Q: What does r2SCAN give for polar orthorhombic (Pca21) Hf0.5Zr0.5O2 with Ti on 3.12% of the cation sites (stress-free, one quasi-random Zr16Hf15TiO64 cell, uniform polarization reversal with oxygen crossing the cation planes, through Pbcm) (remark: not checked against measurements)?
A: The polarization reversal barrier is 153.8 meV per formula unit, the ΔE between final and initial polarization states, E$_{final}$ − E$_{initial}$, with dopants kept on their original sites is 0.2 meV per formula unit and the c-axis spontaneous polarization, half the polarization change on switching is 69.4 μC/cm2.

Task: estimate the r2SCAN result for Fe-doped polar orthorhombic HfO$_{2}$ (Pca2₁) with Fe on 6.25% of cation sites and charge-compensating vacancies on 1.56% of O sites (stress-free, one quasi-random Hf30Fe2O63 cell, uniform polarization reversal with oxygen crossing the cation planes, through Pbcm) (remark: not checked against measurements).
Answer: polarization reversal barrier 163.0 meV per formula unit, ΔE between final and initial polarization states, E$_{final}$ − E$_{initial}$, with dopants kept on their original sites 3.1 meV per formula unit and c-axis spontaneous polarization, half the polarization change on switching 70.4 μC/cm2